First-principles data

When V2O3F3 [#1] is calculated with r²SCAN+U, the average volume per atom is 12 Å³ per atom.
We ran r²SCAN on GdIrPt [P4122] and found that its maximum local moment m_max is 7.11 μ_B, its μ0M is 1.51 T, its unsigned degree of spin polarisation at EF is 0.0 % and its energetic preference for ferromagnetism over the lowest-lying alternative ordering is 13 meV per magnetic atom.
When Li5In [#12] is calculated with r²SCAN, the density is 2.24 g cm⁻³, the ΔE vs. competing phases is 0 meV/atom, the energy of cohesion is 1.93 eV/atom and the DOS at the Fermi level is 0.29 per eV per atom.
We ran r²SCAN+U on Fe3Al2B3O12 [#230] and found that its maximum local moment m_max is 4.04 μ_B, its μ0M is 0.00 T and its energetic preference for ferromagnetism over the lowest-lying alternative ordering is -12 meV per magnetic atom.
When Hg4OF6 [#227] is calculated with r²SCAN, the calculated lowest direct bandgap is 0.18 eV.
When HoPd2Cu2In [P-4m2] is calculated with r²SCAN, the average volume per atom is 17 Å³ per atom.
When KFeIO6 [#149] is calculated with HSE06, the calculated bandgap energy is 3.1 eV.
We ran HSE06 on Cs2Mg3S4 [#21] and found that its calculated bandgap energy is 4.0 eV.
When Ac3CmSb4 [#139] is calculated with r²SCAN, the calculated bandgap energy is 0.0 eV.
We ran HSE06 on HgCd2O3 [#5] and found that its calculated bandgap energy is 1.3 eV.
When BeHBO3 [#9] is calculated with r²SCAN, the E_form is -2.4 eV/atom.
When Na2RuTaO6 [#14] is calculated with r²SCAN, the average volume per atom is 11 Å³ per atom.